Simulation summary

amorphous indium-zinc oxide (1:3 In:Zn), Zn atom (bonded to 5 O; 3.91 Å from the defect) at interstitial H (charge +1; as a hydroxyl; nearest metals Zn at 2.1 Å, Zn at 2.4 Å, In at 2.6 Å, In at 2.7 Å and Zn at 2.7 Å) | r2SCAN (remark: not checked against measurements; a learned potential made the glass; includes a lasting rearrangement of the glass; without the cell's charged background, about 0.2 eV higher per unit of positive charge; with the core hole its sign may differ) | initial-state zinc 1s core-electron binding energy minus its mean value in the film without defects: -0.22 eV | initial-state contribution to the Zn 1s binding energy shift, referenced to the same atom with no defect present: 0.20 eV